First-principles data

compound & space group & functional & remark & hole effective mass m_h* harmonically averaged over directions [m₀] \\
\hline
SrMgO2 & P4/nmm & AK13 & doubtful & 1.670 \\